Calculated properties

According to PBEsol, Co₄CuSe₈ in F4̄3m (+2.4% uniaxial strain along [001]) has a computed band gap of 0.00 eV.
At the HSE06 level, BiSbAs₂ in R3m shows a computed band gap of 0.00 eV.
According to HSE06, theta-Al₂O₃ in C2/m (+2.25% shear strain between [100] and [010]) has a computed band gap of 6.58 eV. In experiments on unstrained Al2O3 (θ, C2/m), the band gap is 7.4 eV.
At the HSE06 level, CuGa2Te4 in I-42m (started as Fmm2) shows a computed band gap of 0.00 eV.
According to HSE06, NiPtSn8 in C222 has a computed band gap of 0.00 eV.
At the HSE06 level, LiRuO₃ in P2₁/m shows a computed band gap of 0.00 eV.
According to HSE06, SnAg2SbBi2 in Cm has a computed band gap of 0.00 eV.
According to r2SCAN50, Cd₂ZnSSe₂ in Cmc2₁ (-1.2% uniaxial strain along [100]) has a computed band gap of 4.46 eV.